Simulation summary

| Crystal | Space group | Functional | Result |
|---|---|---|---|
| Na24K5 | Cmmm | r²SCAN | ρ 0.95 g cm⁻³; energy above the lowest-energy combination of other phases 13 meV per atom; E_coh per atom 1.03 eV per atom; DOS(EF) 0.53 per eV per atom |
| ScLa3O6 | P21/c | HSE | calculated direct band gap 5.95 eV; calculated E_gap with SO coupling 5.87 eV; ρ 6.10 g cm⁻³; energy above the lowest-energy combination of other phases 94 meV per atom |
| Ti5Si | R32 | r²SCAN | mean atomic volume 16.2 Å^3/atom |
| ZrRh3Ge2 | P63/mmc | r²SCAN | ρ 9.87 g cm⁻³; energy above the lowest-energy combination of other phases -7 meV per atom; E_coh per atom 5.77 eV per atom; DOS(EF) 0.29 per eV per atom |
| ZrHfScBa3O8F | Imma | HSE | mean atomic volume 14.6 Å^3/atom |
| Mg4Sb2O9 | P-3c1 | G0W0@r2SCAN | calculated G₀W₀ gap 5.84 eV |
| stannite Ag2CdGeSe4 | I-42m | HSEsol | mean atomic volume 25.6 Å^3/atom |
| W4Ni2Rh3Ir7 | Pm | r²SCAN | total magnetic moment per atom 0.00 μ_B/atom |